monoclinic Ga₂O₃, pair made of a magnesium-on-gallium substitution and a fluorine-on-oxygen substitution (MgGa–FO), lowest-energy structure taken separately for each charge by DFT-HSE06 (remark: not checked against measurements) => change in defect formation energy at -1.5% volumetric strain under hydrostatic deformation, charge state 0 59 meV, change in defect formation energy at +1.5% volumetric strain under hydrostatic deformation, charge state 0 -63 meV, formation enthalpy change of the defect in charge state 0 with -2% equibiaxial strain in the (001) plane 112 meV, formation enthalpy change of the defect in charge state 0 with +2% equibiaxial strain in the (001) plane -134 meV, ΔE^f (q = 0, σ ∥ [100], ε = -1%) 11 meV, ΔE^f (q = 0, σ ∥ [100], ε = +1%) -12 meV
β-Si₃N₄(0001) (6.0 NH₂/nm², 6.0 NH/nm²), surface N atom (bonded to 2 H and Si, and to Si of the adsorbate; level with the adsorbate-free surface's top heavy atom) beside intact adsorbed SiH2I2, at a coverage of 0.67/nm² by PBEsol ΔSCF on r²SCAN+rVV10 geometries (remark: its lab check passed, but had no case like this) => N 1s XPS binding energy referred to the vacuum level of the surface before adsorption and calibrated to a single measured peak 403.11 eV, nitrogen 1s core-electron binding energy shift (ΔCEBE) from the same level in the substrate 2.56 eV
gaseous HfEt, name: ethylhafnium by ωB97M-V without VV10//ωB97X-D3(BJ) => permanent electric dipole moment 0.25 D
the reaction AlBr2* → AlBr* + Br* on Al/Sc-terminated Al3Sc(111) by RPBE//rev-vdW-DF2 (remark: this method puts whole depositions too far uphill) => reaction energy for separately adsorbed reactants and products -0.18 eV
TiSi (Pnma, orthorhombic), migration of the oxygen interstitial by PBEsol on rescaled r²SCAN geometries (remark: not checked against measurements) => 3D migration energy barrier Em without zero-point correction 1.38 eV, migration energy Em for three-dimensional diffusion including r2SCAN ZPE 1.39 eV
amorphous SiO2 with 4.1 OH per nm², reaction O-H* + HfCp(NMe2)3 → O-Hf(C5H5)(NMe2)2* + HNMe2 (HfCp(NMe2)3 = (cyclopentadienyl)tris(dimethylamido)hafnium) at a full inhibitor layer of trimethoxy(propyl)silane (bound by Si(nPr)(OMe)3 + H* → SiC5H13O2* + CH4O; 2.8 per nm²), less one molecule per cell,, 1.45 nm² cell by r²SCAN+rVV10 (remark: not checked against measurements; one patch of a glass that a learned potential made; the slab has a lower form) => reaction energy between isolated reactants and isolated products -0.63 eV
amorphous In-Zn oxide (In:Zn = 1:5), O atom (bonded to 2 In and 1 Zn; 3.14 Å from the defect) at an O vacancy holding two H (charge +2; as one H on metal and a hydroxyl; the missing O was bonded to 3 In; nearest metals In at 2.1 Å, In at 2.2 Å, In at 2.9 Å, Zn at 3.5 Å and In at 3.6 Å) by LAK on r²SCAN geometries (remark: such values missed their lab check; a learned potential made the glass) => electric quadrupole coupling constant C_Q of the O-17 nucleus 4.85 MHz
amorphous ternary oxide containing gallium and zinc in a mole ratio of 1 to 2, Ga atom (bonded to 4 O at 1.80 to 1.91 Å), quenched, defect-free, sample ID 2 by r²SCAN with semicore states (remark: such values missed their lab check; a learned potential made the glass) => ⁷¹Ga C_Q -20.9 MHz
an interstitial N2 molecule in amorphous In-Ga-Zn oxide (In:Ga:Zn = 3:1:2), at a site beside a void where it rests at charge 0 as an N2 molecule, with N bonded to Zn at 2.27 Å, and N bonded to no metal, Fermi level at the conduction band minimum, against N2 gas by HISS (remark: a learned potential made the glass; not checked against measurements; without dispersion; one site in one model) => formation energy in charge state 0 1.30 eV
CH₃NHC(ads) on Ru(101̄1) by rev-vdW-DF2 (remark: this method missed its lab check) => energy of formation from CH₄(g), NH₃(g) and H₂(g) 0.94 eV
Si-Ge bond oxidation in SiGe (modeled as a SiH₂(GeH₃)-GeH₃ cluster) by peracetic acid (PAA) in aqueous solution, one-step oxidation, [etchant] = 1 M, 3 extra explicit H2O by B3LYP-D4/C-PCM (remark: this method missed its lab check; ωB97M-V's barriers for Ge and SiGe are far above those from measured etch rates) => increase in Gibbs energy at 25 °C across the pair of points setting the barrier in ωB97M-V 106.7 kJ mol⁻¹
pair of neutral Br atoms in vacuum, most stable electronic state found, E = 0 for the dissociated atoms by scalar-relativistic CCSD(T) (remark: not checked against measurements) => potential energy of interaction with the atoms 1.2 Å apart 67.35 eV, potential energy of interaction with the atoms 1.3 Å apart 43.66 eV, potential energy of interaction with the atoms 1.4 Å apart 27.63 eV, potential energy of interaction with the atoms 1.5 Å apart 16.88 eV, potential energy of interaction with the atoms 1.6 Å apart 9.744 eV, potential energy of interaction with the atoms 1.8 Å apart 2.009 eV
dissociative ionization of gas-phase HNO₃ by electron impact to give HONO⁺ + O + 2e⁻, parent molecule: nitric acid by ωB97M-V//ωB97X-D3(BJ) => Eth (thermochemical, 0 K) 13.96 eV
Nb (Im-3m), in shear on (123) along [-1-11], other stresses relaxed by DFT-r2SCAN (remark: the structure may change to another form before the highest stress) => elastic strain energy per atom at a shear strain of 17.5% 53.2 meV per atom, elastic strain energy per atom at a shear strain of 21% 78.3 meV per atom, elastic strain energy per atom at a shear strain of 22.8% 91.0 meV per atom, elastic strain energy per atom at a shear strain of 24.5% 102.9 meV per atom
gas-phase ion-pair formation e⁻ + Mo(O)Et → MoO⁻ + C2H5⁺ + e⁻ by r²SCAN-D4//ωB97X-D3(BJ) (remark: not checked against measurements; a ground state's spin is unsure) => Eth (thermochemical, 0 K) 9.97 eV
InGaZnO₄ (P2/m, monoclinic), pair made of a vacancy on the oxygen sublattice and a nitrogen-on-oxygen substitution (VO–NO), -1 charge state, on one oxygen site bonded to 2 Ga at 1.88–2.15 Å and 2 Zn at 1.97 Å and another bonded to 2 Ga at 1.90 Å and 2 Zn at 1.99–2.34 Å, gallium and zinc arranged in rows by DFT-r2SCAN => q_Bader(Zn) for one atom 1.5 Å from the defect center 1.13 e, q_Bader(Ga) for one atom 1.7 Å from the defect center 1.79 e, q_Bader(Ga) for one atom 2.5 Å from the defect center 1.21 e, q_Bader(O) for one atom 2.5 Å from the defect center -1.30 e, q_Bader(Zn) for one atom 2.6 Å from the defect center 0.99 e, q_Bader(O) for one atom 2.6 Å from the defect center -1.30 e
all-amorphous Al₂O₃-on-InGaZn₄O₇ stack, added N atom (bonded to 1 O at 1.50 Å, 2 Al at 1.88 to 1.94 Å and 1 Zn at 2.19 Å; 2.1 Å into the amorphous Al2O3 from the interface) at an O vacancy with 2 N in place of 2 O beside it (charge +2; 1.2 Å into the amorphous Al2O3 from the interface) in a stack by HSE06 ΔSCF (remark: atoms' shifts narrowly missed their lab check; one small model of the interface; includes a wider rearrangement of the stack) => binding energy (BE) of nitrogen 1s electrons referred to the top of the valence band of amorphous InGaZn₄O₇, calibrated using one measured line 396.19 eV
Mo (Im3̄m, cubic), free-standing (111) slab, 0.73 nm thick,, 8 layers of atoms, upper face decorated with ordered hydrogen adatoms (5.8 nm⁻²), J ∥ [12̄1], T = 300 K by PBEsol on rescaled r²SCAN geometries (remark: not checked against measurements) => ballistic conductance per unit width 4.88 G₀/nm, ballistic conductance per unit area 0.524 ×10¹⁵ S/m², Sharvin conductance per unit area relative to the bulk value 0.410, fraction of bulk conductivity at the same constant scattering time 0.129, ballistic conductance ratio G/G_clean (same crystallographic direction) 0.685
reaction SiF₂Cl(g) → SiF₂(g) + Cl(g) by PBE0-D3(BJ)//ωB97X-D3(BJ) (remark: not checked against measurements) => bond dissociation energy at 0 K 2.80 eV
clean Ir(111) surface, surface Ir atom (bonded to 9 Ir, and to Si of the adsorbate; 0.1 Å above the adsorbate-free surface's top heavy atom) beside reacted SiHCl3 (split into Cl2Si (on Ir), H (on Ir) and Cl (on Ir)), at a coverage of 0.98/nm² by r²SCAN ΔSCF on r²SCAN+rVV10 geometries (remark: its lab check passed, but had no case like this; other products may be lower) => Ir 4f7/2 core-level binding energy relative to EF (calibrated against one experimental peak) 60.50 eV, iridium 4f7/2 core-electron binding energy shift (ΔCEBE) from the same level in the substrate -0.31 eV, initial-state contribution to the Ir 4f7/2 core-level shift relative to the substrate peak -0.48 eV, final-state relaxation term in BE(Ir 4f7/2) − BE(substrate Ir 4f7/2) 0.17 eV
polar orthorhombic (Pca21) Hf0.5Zr0.5O2 with Ga on 18.8% of the cation sites and compensating vacancies on 4.69% of the O sites, stress-free, one quasi-random Hf13Zr13Ga6O61 cell by r²SCAN+rVV10 => mean Bader charge on Ga atoms 1.99 e, mean Bader charge on Hf atoms 2.71 e, mean Bader charge on Zr atoms 2.69 e, mean Bader charge on O atoms -1.35 e
amorphous Si₄₀C₄₄H₆₀ (SiC:H, [H] = 42 at.%), one NH3 molecule by PBE0-D3(BJ) on r²SCAN+rVV10 geometries (remark: not checked against measurements; the glass is a bond-switching model; in some cells a lower path may be missing) => median percolation barrier for permeation through 5 glass cells, each measured from the free gas 1.12 eV, median diffusion barrier over 5 cells (highest point on the lowest-barrier path through the glass, relative to the lowest-energy site) 1.60 eV
Nb₂N (P3̄1m, trigonal), migration of the nickel interstitial by optB86b-vdW on r²SCAN geometries (remark: not checked against measurements) => Em in the (001) plane 1.50 eV, migration energy for three-dimensional diffusion 2.61 eV, highest saddle-point energy along the Ni diffusion path relative to bulk Ni 4.46 eV
AlMe3 adsorbed on bare Ge(111), with adatoms and rest atoms (2×2), coverage 0.60 per nm², reacted: split into AlC2H6 (on Ge) and CH3 (on Ge), 1 Al-C bond opened by RPBE-D3//r²SCAN+rVV10 (remark: the same calculation in r2SCAN+rVV10 missed its lab check; counts from the monomer, though the vapour can be largely dimers; other products may be lower) => ΔE_ads, reactive, from the gas phase (exothermic < 0) -1.31 eV
amorphous 2:1:1 indium-gallium-zinc oxide, In atom (bonded to 4 O and 1 H; to 5 O without the defect; 1.80 Å from the defect) at an O vacancy holding two H (charge +2; as one H on metal and a hydroxyl; the missing O was bonded to 1 In, 1 Ga and 2 Zn; nearest metals In at 1.8 Å, Zn at 2.0 Å, Zn at 2.2 Å, Ga at 2.4 Å and Zn at 3.6 Å) by DFT-r2SCAN (remark: such values missed their lab check, which had only other elements; a learned potential made the glass) => C_Q (e²qQ/h) of ¹¹⁵In 106 MHz, asymmetry parameter η of the electric field gradient tensor 0.64
gas-phase ion-pair formation e⁻ + SiF2(OiPr) → SiF2⁻ + OiPr⁺ (rearranged) + e⁻ by r²SCAN-D4//ωB97X-D3(BJ) (remark: not checked against measurements) => Eth (thermochemical, 0 K) 8.25 eV
Si–Si bond oxidation by H₂O₂ in the presence of HF in water (SiH(SiH₃)₂-SiH₃ cluster model of Si), multi-step oxidation pathway, 3 extra explicit waters, 1 mol L⁻¹ pre-associated etchant by PBE0-D3(BJ)/SMD//B3LYP-D4 (remark: this method missed its lab check) => activation free energy at 25 °C (largest rise from the reactants or any earlier minimum) 112.4 kJ mol⁻¹, log10 of the Eyring rate constant per bond (s⁻¹) at 25 °C and 1 M preassociated etchant -6.9
dissociative ionization of gas-phase SiHFBr by electron impact to give SiFBr⁺ + H + 2e⁻ by r²SCAN-D4//ωB97X-D3(BJ) (remark: not checked against measurements) => Eth (thermochemical, 0 K) 11.70 eV
bare Cu(111), reaction SiH3(NiPr2) → C6H16NSi* + H* (by C-H scission; SiH3(NiPr2) = (diisopropylamino)silane) at a full inhibitor layer of butanethiol (bound by BuSH → C4H9S* + ½ H2; 6.1 per nm²), less one molecule per cell,, 1.48 nm² cell by rev-vdW-DF2//r²SCAN+rVV10 (remark: not checked against measurements) => TS energy relative to separated reactants 2.50 eV, ETS − EIS, with the adsorbed state as initial state (IS) 2.97 eV, inhibitor-induced shift in transition-state energy (inhibited minus uninhibited surface, each at its best site) 2.16 eV
W(110) surface with adsorbed W((CH₃)₃CN) by rev-vdW-DF2 (remark: this method missed its lab check; a bond is so stretched that an adsorbate may be little more than its pieces; a ligand is bound by another atom than usual) => formation energy relative to W(s), CH₄(g), NH₃(g) and H₂(g) 2.02 eV
zinc-blende GeSi (F4̄3m, cubic), selenium-on-germanium substitution (SeGe), modeled as ordered, charge state q = +2, no phonon scattering by electrons or holes by PBEsol (partly with r²SCAN force constants) + T-matrix and Boltzmann transport (remark: the same calculation in r2SCAN missed its lab check on dopants that give free carriers; from a small supercell, whose images affect the defect strongly; the real, disordered material conducts heat much less well) => lattice contribution to the thermal conductivity at 300 K with 1 × 10¹⁷ defects per cm³ 109 W/m·K, lattice thermal conductivity at 300 K for a defect concentration of 1 × 10¹⁸ cm⁻³ 108 W/m·K, kL (300 K, defect conc. 1e19 cm⁻³) 105 W/m·K, phonon thermal conductivity at 300 K and a defect density of 1 × 10²⁰ cm⁻³ 84.4 W/m·K, phononic thermal conductivity at 300 K with 1 × 10²¹ defects per cubic centimetre 39.9 W/m·K
amorphous 2:2:1 indium-gallium-zinc oxide, O atom (bonded to 3 In and 1 Zn; 2.70 Å from the defect) at interstitial H (charge -1; as a hydroxyl; nearest metals In at 2.5 Å, In at 2.7 Å, Ga at 2.8 Å, In at 2.8 Å and In at 2.9 Å) by DFT-r2SCAN (remark: such values missed their lab check; a learned potential made the glass; metals trap two of the electrons, and in HSE06 such forms are almost never as stable as charge +1) => electric quadrupole coupling constant C_Q of the O-17 nucleus 1.87 MHz, asymmetry parameter η of the electric field gradient tensor 0.37